First-principles data

Within DFT (LDA), Ti-site co-substituted CaTiO3 perovskite (1 Al + 1 Ta, 8-f.u. cell) (lowest arrangement found, stress-free, space group P-1, pseudocubic axes a ≤ b ≤ c, single domain at 0 K and fixed strain) (remark: the same calculation in r2SCAN+rVV10 missed its lab check; functionals disagree over twofold along one direction; r2SCAN+rVV10 overestimates undoped CaTiO3's permittivity) is found to have a minimum eigenvalue of the total (electronic + ionic) dielectric tensor of 89.2, a middle eigenvalue of ε_static of 114 and a static relative permittivity εr (maximum principal value) of 127.
Within DFT (LDA), La-doped rutile TiO2 with 2 La replacing Ti and 1 O vacancy per 8 formula units (minimum-energy arrangement among those tried, (110) film, biaxial in-plane strain = -2%, P1, ideal rutile coordinate system with a ≤ b, monodomain, strain clamped, T = 0 K) (remark: the same calculation in r2SCAN+rVV10 missed its lab check; the rutile cell is probably only metastable; the rutile cell is partly reconstructed; for one orientation of the dopants; undoped rutile TiO2 comes out much too soft) is found to have a minimum eigenvalue of the total (electronic + ionic) dielectric tensor of 13.2, a middle eigenvalue of ε_static of 26.4 and a static relative permittivity εr (maximum principal value) of 31.3.
Within DFT (LDA), a (100) TiO2/ZrO2 SL (anatase) (1 and 1 cation planes in turn, stress-free, space group P21/m, the ideal anatase cell's axes, single domain at 0 K and fixed strain) (remark: the same calculation in r2SCAN+rVV10 missed its lab check) is found to have a minimum eigenvalue of the total (electronic + ionic) dielectric tensor of 13.5, a middle eigenvalue of ε_static of 30.1 and a static relative permittivity εr (maximum principal value) of 38.5.
Within DFT-PBEsol, perovskite SrTiO3 with 1 La for Sr and 1 Al for Ti in 4 formula units (lowest arrangement found, (110) film clamped to the lattice of SrRuO3, space group P1, pseudocubic axes a ≤ b, single domain at 0 K and fixed strain) (remark: the same calculation in r2SCAN+rVV10 missed its lab check; functionals disagree on how polar it is; for one orientation of the dopants; the cell is polar, so this may be a frozen ferroelectric's response; omits the quantum motion that keeps real SrTiO3 non-polar) is found to have a minimum eigenvalue of the total (electronic + ionic) dielectric tensor of 81.2, a middle eigenvalue of ε_static of 113 and a static relative permittivity εr (maximum principal value) of 171.
Ti-site co-substituted SrTiO3 perovskite (1 Zn + 2 Nb, 8-f.u. cell) (lowest-energy configuration found, zero stress, space group P1, pseudocubic axes a ≤ b ≤ c, single-domain response at 0 K and constant strain) was studied in DFT-PBEsol (remark: the same calculation in r2SCAN+rVV10 missed its lab check; a very soft mode makes the permittivity uncertain along one axis; functionals give different space groups; the cell is polar, so this may be a frozen ferroelectric's response; omits the quantum motion that keeps real SrTiO3 non-polar), where its minimum eigenvalue of the total (electronic + ionic) dielectric tensor equals 102, its middle eigenvalue of ε_static equals 270 and its static relative permittivity εr (maximum principal value) equals 407.
Within DFT (LDA), Er-doped rutile TiO2 with 2 Er replacing Ti and 1 O vacancy per 12 formula units (most stable configuration found, fully relaxed cell, P1 symmetry, parent rutile axes a ≤ b, monodomain response at 0 K and fixed strain) (remark: the same calculation in r2SCAN+rVV10 missed its lab check; the rutile cell can't hold a distortion that may lower it; functionals disagree on whether it's polar; the cell is polar, so this may be a frozen ferroelectric's response; undoped rutile TiO2 comes out much too soft) is found to have a minimum eigenvalue of the total (electronic + ionic) dielectric tensor of 25.0, a middle eigenvalue of ε_static of 56.2 and a static relative permittivity εr (maximum principal value) of 84.5.
anatase TiO2 with 1 B for Ti and 1 interstitial H in 8 formula units (lowest arrangement found, stress-free, space group P1, the ideal anatase cell's axes a ≤ b, single domain at 0 K and fixed strain) was studied in DFT-PBEsol (remark: the same calculation in r2SCAN+rVV10 missed its lab check; the cell is polar, so this may be a frozen ferroelectric's response), where its minimum eigenvalue of the total (electronic + ionic) dielectric tensor equals 20.7, its middle eigenvalue of ε_static equals 50.0 and its static relative permittivity εr (maximum principal value) equals 58.8.
Ti-site co-substituted SrTiO3 perovskite (1 Y + 1 Nb, 8-f.u. cell) (lowest-energy configuration found, zero stress, space group P1, pseudocubic axes a ≤ b ≤ c, single-domain response at 0 K and constant strain) was studied in DFT (LDA) (remark: the same calculation in r2SCAN+rVV10 missed its lab check; the cell is polar, so this may be a frozen ferroelectric's response; omits the quantum motion that keeps real SrTiO3 non-polar), where its minimum eigenvalue of the total (electronic + ionic) dielectric tensor equals 49.3, its middle eigenvalue of ε_static equals 69.5 and its static relative permittivity εr (maximum principal value) equals 72.8.